Simulation summary

compound  space group  case  method  result
GeSi₃  P4̄m2, tetragonal  +3% isotropic strain within the (100) plane  DFT-PBEsol  energy relative to the unstrained cell 21.89 meV/atom; mean in-plane stress, positive in tension 5.431 GPa
FeMnLi₂O₄  I4̄m2, tetragonal  under uniaxial strain of -1% in the [110] direction  PET-OMat-S (machine-learned potential)  energy relative to the unstrained cell 0.711 meV/atom; uniaxial stress, positive in tension -2.417 GPa